Simulation summary

Ca5Ga3(001) slab (space group I4/mcm, #140), terminated by half a plane of Ga over 2 Ca | r²SCAN | work function φ 3.2 eV
Sr3NiRhO6(11-20) slab (space group R-3c, #167), terminated by 2 Sr over 2 O | r²SCAN | sphere-integrated magnetic moment of the topmost nickel atoms 1.50 μ_B | sphere-integrated magnetic moment of the topmost rhodium atoms 0.42 μ_B
Ac3Si2S8I (space group C2/c, #15), antisite I on the S sublattice, 8f lattice site located at 0.07, 0.15, 0.54 | HSE | (+/-) CTL above the VBM 2.54 eV | (+/-) CTL below the CBM 1.47 eV
Al2Te5(20-1) slab (space group C2/m, #12), terminated by Te over Te and Al | r2SCAN+rVV10 | change in distance of the outermost Te atoms from the slab midplane on relaxation -0.02 Å
Rb2Bi2(SeO3)3F2 (space group Cm, #8), diffusion of interstitial F, ion charge: -1, path: the easiest | r2SCAN on a learned potential's paths | migration energy 0.30 eV
1T-TiS2 (space group P-3m1, #164), neutral Ti-site vacancy, Ti-rich regime | r2SCAN+rVV10 | change in net magnetic moment 0.0 μ_B
HgZn2S3 (space group Fdd2, #43), Li replacing Hg | DD-RSH-CAM | (+/-) CTL above the VBM 0.53 eV | (+/-) CTL below the CBM 2.07 eV
xenotime-type HoAsO4, Mo replacing As | DD-RSH-CAM (remark: 4f levels left out) | (+/0) CTL above the VBM 5.08 eV | (+/0) CTL below the CBM 3.04 eV